When BaCaMoWO8 [I-4] is calculated with LDA (remark: doubtful: it includes the strain energy of another functional's geometry), the energy of mixing ΔE_mix (reference states: BaCaW2O8 and BaCaMo2O8, both in space group I-4) is -1.543 meV atom⁻¹.